Relaxed structures from a DFT study of the reaction Ga(C2H5)3(g) → Ga(C2H5)2* + C2H5* (dissociative adsorption; Ga(C2H5)2 goes to the P atom and C2H5 to the In atom) at two bonded surface atoms (bare In and bare P) on clean InP(110)

They can include metastable forms, forms that only their symmetry keeps from distorting, and reference structures, such as a clean host or a free molecule. Many lattices were held, and may come from another functional. Learned potentials proposed many of the starting structures, and made any amorphous part.

A slab (6 C, 1 Ga, 27 H, 30 In and 30 P atoms), relaxed in r2SCAN+rVV10 with the first 24 atoms held:
94
Lattice="12.4857 0 0 0 11.7716 0 0 0 27.5" pbc="T T F"
H 0 1.01 6
H 4.162 1.01 6
H 8.324 1.01 6
H 0 6.896 6
H 4.162 6.896 6
H 8.324 6.896 6
H 2.081 3.589 6.261
H 6.243 3.589 6.261
H 10.405 3.589 6.261
H 2.081 9.475 6.261
H 6.243 9.475 6.261
H 10.405 9.475 6.261
In 0 0 7.429
In 4.162 0 7.429
In 8.324 0 7.429
P 2.081 4.414 7.429
P 6.243 4.414 7.429
P 10.405 4.414 7.429
In 0 5.886 7.429
In 4.162 5.886 7.429
In 8.324 5.886 7.429
P 2.081 10.3 7.429
P 6.243 10.3 7.429
P 10.405 10.3 7.429
P 4.16 1.39 9.531
P 8.323 1.395 9.531
P 12.484 1.392 9.534
In 2.081 2.867 9.479
In 6.24 2.866 9.479
In 10.404 2.868 9.481
P -0.001 7.274 9.534
P 4.16 7.272 9.536
P 8.324 7.27 9.535
In 6.244 8.746 9.476
In 10.401 8.749 9.479
In 2.08 8.75 9.483
P 2.08 4.302 11.598
P 6.239 4.301 11.6
P 10.401 4.303 11.601
In 4.163 5.791 11.591
In 8.319 5.789 11.589
In 12.481 5.785 11.581
P 2.076 10.188 11.597
P 6.252 10.191 11.586
P 10.395 10.192 11.591
In 4.166 11.659 11.566
In 8.322 11.685 11.581
In 12.478 11.668 11.577
P 4.18 1.353 13.651
P 8.316 1.393 13.676
P 12.465 1.371 13.671
In 2.09 2.787 13.691
P 4.171 7.315 13.651
P 8.315 7.288 13.667
P 12.477 7.294 13.653
In 10.395 8.766 13.747
In 6.233 2.868 13.755
In 10.397 2.866 13.754
In 2.077 8.768 13.764
In 6.247 8.788 13.755
In 8.313 5.401 15.329
In 12.419 5.428 15.329
In 8.317 11.281 15.349
In 4.218 5.476 15.358
In 4.154 11.301 15.403
In 12.479 11.27 15.357
P 2.086 4.228 15.794
P 6.245 4.145 15.981
P 10.383 4.145 15.988
P 2.071 10.022 15.992
P 6.243 10.032 15.996
P 10.395 10.025 15.984
H 3.949 1.853 16.635
H 3.784 6.563 17.384
H 2.619 1.196 17.593
C 3.661 1.531 17.647
H 0.133 2.515 17.68
H 4.275 0.658 17.931
Ga 2.645 4.267 18.277
C 3.531 6.092 18.362
C 3.844 2.698 18.615
H 4.891 3.019 18.613
H 0.159 4.899 18.602
H 2.779 6.793 18.749
C 0.181 2.734 18.756
H 5.564 5.456 18.827
C 0.802 4.107 19.011
H 11.644 2.651 19.14
H 0.773 1.94 19.222
C 4.78 6.098 19.241
H 5.202 7.101 19.367
H 3.623 2.359 19.636
H 0.855 4.3 20.091
H 4.553 5.713 20.24

A slab (6 C, 1 Ga, 27 H, 30 In and 30 P atoms), relaxed in r2SCAN+rVV10 with the first 24 atoms held:
94
Lattice="12.4857 0 0 0 11.7716 0 0 0 27.5" pbc="T T F"
H 0 1.01 6
H 4.162 1.01 6
H 8.324 1.01 6
H 0 6.896 6
H 4.162 6.896 6
H 8.324 6.896 6
H 2.081 3.589 6.261
H 6.243 3.589 6.261
H 10.405 3.589 6.261
H 2.081 9.475 6.261
H 6.243 9.475 6.261
H 10.405 9.475 6.261
In 0 0 7.429
In 4.162 0 7.429
In 8.324 0 7.429
P 2.081 4.414 7.429
P 6.243 4.414 7.429
P 10.405 4.414 7.429
In 0 5.886 7.429
In 4.162 5.886 7.429
In 8.324 5.886 7.429
P 2.081 10.3 7.429
P 6.243 10.3 7.429
P 10.405 10.3 7.429
P 0 1.393 9.532
P 4.16 1.388 9.534
P 8.321 1.396 9.529
In 2.082 2.868 9.479
In 6.238 2.866 9.476
In 10.404 2.869 9.483
P 0.002 7.276 9.533
P 4.161 7.264 9.544
P 8.322 7.273 9.532
In 2.088 8.748 9.482
In 6.238 8.745 9.478
In 10.402 8.746 9.476
P 2.081 4.305 11.598
P 6.238 4.305 11.59
P 10.4 4.308 11.601
In 4.162 5.795 11.616
In 8.314 5.793 11.584
In 12.483 5.787 11.579
P 2.082 10.187 11.6
P 6.25 10.184 11.595
P 10.395 10.196 11.579
In 4.17 11.66 11.573
In 8.319 11.681 11.575
In 12.482 11.665 11.57
P 12.476 7.321 13.638
P 4.196 1.364 13.661
P 8.323 1.39 13.663
P 12.475 1.371 13.66
In 2.105 2.786 13.681
In 6.249 2.886 13.745
In 10.404 2.864 13.749
P 4.167 7.275 13.692
P 8.313 7.293 13.664
In 10.386 8.777 13.734
In 2.102 8.762 13.764
In 6.227 8.769 13.762
In 8.31 5.399 15.319
In 12.398 5.464 15.31
In 8.321 11.284 15.34
In 12.482 11.263 15.333
In 4.159 11.297 15.384
In 4.208 5.523 15.525
P 2.029 4.217 15.774
P 6.266 4.129 15.96
P 10.386 4.155 15.976
P 2.078 10.034 15.999
P 6.244 10.038 16.001
P 10.398 10.026 15.977
H 4.102 2.098 16.824
H 4.454 7.272 17.001
H 2.719 1.651 17.825
C 4.015 6.637 17.796
C 3.772 1.953 17.863
Ga 2.891 4.798 18.059
H 3.168 7.263 18.104
H 4.346 1.117 18.286
H 0.738 6.146 18.344
H 0.021 3.683 18.358
H 5.911 5.888 18.566
C 3.973 3.239 18.664
H 5.032 3.514 18.668
C 5.077 6.516 18.892
C 1.235 5.388 18.968
H 5.482 7.495 19.17
C 0.298 4.223 19.27
H 3.688 3.068 19.71
H 11.85 4.546 19.745
H 4.672 6.057 19.801
H 0.771 3.498 19.94
H 1.521 5.909 19.891

A slab (6 C, 1 Ga, 27 H, 30 In and 30 P atoms), relaxed in r2SCAN+rVV10 with the first 24 atoms held:
94
Lattice="12.4857 0 0 0 11.7716 0 0 0 27.5" pbc="T T F"
H 0 1.01 6
H 4.162 1.01 6
H 8.324 1.01 6
H 0 6.896 6
H 4.162 6.896 6
H 8.324 6.896 6
H 2.081 3.589 6.261
H 6.243 3.589 6.261
H 10.405 3.589 6.261
H 2.081 9.475 6.261
H 6.243 9.475 6.261
H 10.405 9.475 6.261
In 0 0 7.429
In 4.162 0 7.429
In 8.324 0 7.429
P 2.081 4.414 7.429
P 6.243 4.414 7.429
P 10.405 4.414 7.429
In 0 5.886 7.429
In 4.162 5.886 7.429
In 8.324 5.886 7.429
P 2.081 10.3 7.429
P 6.243 10.3 7.429
P 10.405 10.3 7.429
P 0.002 1.391 9.535
P 4.164 1.39 9.532
P 8.323 1.397 9.527
In 2.084 2.865 9.479
In 6.242 2.868 9.478
In 10.406 2.865 9.479
P 0.004 7.283 9.526
P 8.324 7.271 9.537
In 2.098 8.747 9.48
In 6.238 8.743 9.476
In 10.4 8.75 9.477
P 4.164 7.257 9.55
P 2.086 4.305 11.596
P 6.247 4.3 11.594
P 10.406 4.302 11.598
In 0 5.782 11.558
In 4.176 5.786 11.628
In 8.322 5.789 11.592
P 2.09 10.187 11.598
P 6.253 10.184 11.591
P 10.393 10.206 11.58
In 0.005 11.664 11.575
In 4.174 11.665 11.571
In 8.314 11.692 11.577
P 0.002 7.343 13.595
P 4.188 1.368 13.664
P 8.296 1.409 13.663
P 12.484 1.373 13.674
In 2.104 2.804 13.686
In 10.398 2.846 13.736
P 4.184 7.229 13.709
P 8.322 7.26 13.687
In 2.147 8.742 13.748
In 6.228 8.74 13.738
In 10.377 8.768 13.722
In 6.215 2.927 13.779
In 12.359 5.498 15.252
In 0.004 11.23 15.31
In 8.318 11.285 15.312
In 8.295 5.363 15.359
In 4.177 11.267 15.355
P 2.09 4.39 15.7
In 4.332 5.848 15.864
P 6.234 4.137 16.001
P 10.411 4.141 15.968
P 2.089 10.015 15.979
P 6.26 10.016 15.974
P 10.394 10.024 15.963
H 3.979 1.836 16.742
H 1.757 0.924 17.687
C 3.823 1.561 17.795
Ga 1.555 3.435 17.752
C 3.973 6.794 17.804
H 2.977 7.246 17.761
H 4.694 7.605 17.938
H 4.207 0.544 17.964
C 2.358 1.69 18.199
H 4.475 2.234 18.36
H 12.32 5.223 18.397
H 3.444 4.883 18.735
C 4.084 5.763 18.918
H 11.174 3.057 19.023
C 0.367 4.447 18.956
H 5.104 5.379 19.017
H 2.23 1.502 19.27
C 11.87 3.549 19.708
H 1.026 4.972 19.66
H 3.78 6.163 19.893
H 12.386 2.767 20.273
H 11.27 4.123 20.422

A slab (6 C, 1 Ga, 27 H, 30 In and 30 P atoms), relaxed in r2SCAN+rVV10 with the first 24 atoms held:
94
Lattice="12.4857 0 0 0 11.7716 0 0 0 27.5" pbc="T T F"
H 0 1.01 6
H 4.162 1.01 6
H 8.324 1.01 6
H 0 6.896 6
H 4.162 6.896 6
H 8.324 6.896 6
H 2.081 3.589 6.261
H 6.243 3.589 6.261
H 10.405 3.589 6.261
H 2.081 9.475 6.261
H 6.243 9.475 6.261
H 10.405 9.475 6.261
In 0 0 7.429
In 4.162 0 7.429
In 8.324 0 7.429
P 2.081 4.414 7.429
P 6.243 4.414 7.429
P 10.405 4.414 7.429
In 0 5.886 7.429
In 4.162 5.886 7.429
In 8.324 5.886 7.429
P 2.081 10.3 7.429
P 6.243 10.3 7.429
P 10.405 10.3 7.429
P 4.161 1.386 9.533
P 8.324 1.391 9.535
P 12.484 1.391 9.535
In 2.082 2.862 9.476
In 6.24 2.861 9.475
In 10.402 2.866 9.482
P 4.163 7.28 9.529
P 8.327 7.273 9.535
P 12.483 7.276 9.533
In 2.079 8.753 9.482
In 6.248 8.751 9.481
In 10.404 8.755 9.483
P 2.082 4.313 11.587
P 6.248 4.301 11.593
P 10.399 4.299 11.606
In 4.173 5.789 11.571
In 8.322 5.796 11.591
In 12.476 5.784 11.576
P 2.079 10.191 11.593
P 6.254 10.195 11.594
P 10.405 10.193 11.599
In -0.001 11.674 11.583
In 4.167 11.665 11.581
In 8.329 11.684 11.59
P 4.175 7.317 13.63
P 12.482 7.288 13.648
P 0.003 1.37 13.678
P 4.177 1.361 13.657
P 8.327 1.392 13.686
In 2.1 2.812 13.681
In 6.237 2.859 13.739
P 8.313 7.303 13.667
In 10.417 2.857 13.758
In 2.079 8.773 13.756
In 6.238 8.813 13.778
In 10.401 8.771 13.761
In 8.342 5.412 15.316
In 12.424 5.439 15.334
In 4.265 5.472 15.307
In 0.013 11.281 15.399
In 8.314 11.281 15.368
In 4.134 11.389 15.508
P 2.115 4.26 15.81
P 10.401 4.144 15.998
P 6.272 4.151 15.972
P 2.079 9.984 15.974
P 10.399 10.034 15.992
P 6.228 10.057 16.016
H 2.828 0.996 16.819
H 12.436 1.745 16.828
H 4.462 1.813 16.908
C 3.584 1.464 17.469
H 0.681 0.554 17.949
C 0.068 1.465 17.889
Ga 2.533 3.139 18.008
H 2.933 6.342 17.967
H 11.553 1.207 18.255
H 4.444 11.469 18.514
H 0.061 3.49 18.63
H 4.612 4.53 18.598
C 3.917 0.638 18.712
C 0.719 2.614 18.657
C 3.588 4.516 18.989
C 2.986 5.92 18.98
H 3.005 0.381 19.261
H 4.549 1.218 19.391
H 1.961 5.925 19.365
H 3.563 6.63 19.584
H 0.815 2.339 19.715
H 3.666 4.156 20.023

A slab (6 C, 1 Ga, 27 H, 30 In and 30 P atoms), relaxed in r2SCAN+rVV10 with the first 24 atoms held:
94
Lattice="12.4857 0 0 0 11.7716 0 0 0 27.5" pbc="T T F"
H 0 1.01 6
H 4.162 1.01 6
H 8.324 1.01 6
H 0 6.896 6
H 4.162 6.896 6
H 8.324 6.896 6
H 2.081 3.589 6.261
H 6.243 3.589 6.261
H 10.405 3.589 6.261
H 2.081 9.475 6.261
H 6.243 9.475 6.261
H 10.405 9.475 6.261
In 0 0 7.429
In 4.162 0 7.429
In 8.324 0 7.429
P 2.081 4.414 7.429
P 6.243 4.414 7.429
P 10.405 4.414 7.429
In 0 5.886 7.429
In 4.162 5.886 7.429
In 8.324 5.886 7.429
P 2.081 10.3 7.429
P 6.243 10.3 7.429
P 10.405 10.3 7.429
P 4.162 1.385 9.534
P 8.324 1.389 9.536
P 12.484 1.391 9.535
In 2.084 2.861 9.475
In 6.241 2.861 9.476
In 10.402 2.866 9.482
P 4.162 7.281 9.529
P 8.325 7.273 9.535
P 12.482 7.278 9.53
In 2.078 8.753 9.481
In 6.247 8.753 9.483
In 10.401 8.755 9.484
P 2.081 4.316 11.582
P 6.246 4.302 11.594
P 10.397 4.301 11.605
In 4.173 5.792 11.572
In 8.319 5.797 11.591
In 12.475 5.785 11.571
P 2.077 10.189 11.593
P 6.249 10.191 11.6
P 10.401 10.192 11.6
In 4.165 11.665 11.582
In 8.324 11.681 11.592
In 12.483 11.673 11.582
P 4.17 7.308 13.639
P 12.475 7.288 13.644
P 4.168 1.365 13.655
P 8.322 1.393 13.684
P 12.483 1.37 13.675
In 2.09 2.817 13.675
In 6.231 2.859 13.739
P 8.306 7.301 13.67
In 10.41 2.858 13.754
In 2.076 8.768 13.754
In 6.231 8.808 13.788
In 10.395 8.77 13.762
In 8.327 5.408 15.318
In 12.404 5.439 15.327
In 4.25 5.457 15.316
In 0.01 11.282 15.397
In 8.312 11.285 15.369
In 4.128 11.393 15.504
P 2.093 4.26 15.812
P 6.262 4.143 15.977
P 10.387 4.14 15.996
P 2.076 9.984 15.969
P 10.395 10.035 15.99
P 6.223 10.066 16.019
H 12.394 1.711 16.828
H 2.814 0.966 16.852
H 4.42 1.84 16.866
C 3.575 1.474 17.465
H 0.653 0.518 17.94
C 0.035 1.426 17.887
Ga 2.487 3.128 18.003
H 11.523 1.159 18.257
H 4.496 11.509 18.508
H 0.02 3.448 18.636
H 4.525 4.562 18.618
C 3.984 0.687 18.71
C 0.683 2.575 18.655
H 3.049 5.511 18.747
C 3.493 4.536 18.989
H 3.111 0.451 19.326
H 4.662 1.285 19.325
H 0.785 2.294 19.712
C 3.478 4.318 20.504
H 3.937 3.364 20.78
H 2.456 4.305 20.895
H 4.021 5.104 21.042

A slab (6 C, 1 Ga, 27 H, 30 In and 30 P atoms), relaxed in r2SCAN+rVV10 with the first 24 atoms held:
94
Lattice="12.4857 0 0 0 11.7716 0 0 0 27.5" pbc="T T F"
H 0 1.01 6
H 4.162 1.01 6
H 8.324 1.01 6
H 0 6.896 6
H 4.162 6.896 6
H 8.324 6.896 6
H 2.081 3.589 6.261
H 6.243 3.589 6.261
H 10.405 3.589 6.261
H 2.081 9.475 6.261
H 6.243 9.475 6.261
H 10.405 9.475 6.261
In 0 0 7.429
In 4.162 0 7.429
In 8.324 0 7.429
P 2.081 4.414 7.429
P 6.243 4.414 7.429
P 10.405 4.414 7.429
In 0 5.886 7.429
In 4.162 5.886 7.429
In 8.324 5.886 7.429
P 2.081 10.3 7.429
P 6.243 10.3 7.429
P 10.405 10.3 7.429
P 0 1.389 9.532
P 4.163 1.388 9.533
P 8.323 1.388 9.537
In 2.082 2.861 9.475
In 6.243 2.864 9.478
In 10.404 2.863 9.481
P 4.165 7.278 9.532
P 8.324 7.274 9.535
P 12.484 7.28 9.53
In 2.083 8.752 9.481
In 6.246 8.754 9.484
In 10.401 8.755 9.485
P 2.082 4.318 11.583
P 6.25 4.3 11.602
P 10.399 4.303 11.599
In 4.176 5.79 11.578
In 8.324 5.798 11.591
In 12.476 5.789 11.571
P 2.081 10.189 11.591
P 6.244 10.186 11.606
P 10.397 10.196 11.599
In 4.165 11.669 11.581
In 8.317 11.681 11.594
In 12.483 11.668 11.578
P 12.477 7.306 13.636
P 4.161 1.373 13.66
P 8.321 1.393 13.688
P 12.477 1.363 13.657
In 2.069 2.823 13.679
In 10.412 2.858 13.745
P 4.162 7.285 13.658
P 8.329 7.303 13.669
In 6.229 2.856 13.75
In 2.082 8.777 13.758
In 6.24 8.776 13.781
In 10.408 8.802 13.778
In 4.221 5.429 15.336
In 8.307 5.412 15.317
In 12.379 5.459 15.311
In 4.155 11.319 15.425
In 8.327 11.284 15.372
In 0.013 11.37 15.49
P 2.046 4.249 15.836
P 6.25 4.139 15.992
P 10.373 4.148 15.983
P 2.081 9.998 15.966
P 6.244 10.044 16.009
P 10.409 10.05 16.012
H 12.409 1.878 16.558
H 3.262 1.139 16.684
H 0.825 0.584 17.472
C 0.319 1.567 17.536
H 4.481 2.15 17.487
C 3.548 1.6 17.651
Ga 1.929 2.787 17.87
H 10.863 0.9 18.33
C 11.706 1.552 18.592
H 4.463 11.595 18.595
H 11.302 2.557 18.739
C 3.67 0.563 18.766
H 2.738 0.005 18.904
H 2.521 4.886 19.195
C 1.766 4.105 19.346
H 0.791 4.599 19.251
H 12.093 1.208 19.555
H 3.895 1.053 19.717
C 1.915 3.485 20.736
H 1.185 2.687 20.906
H 2.908 3.047 20.875
H 1.775 4.224 21.534
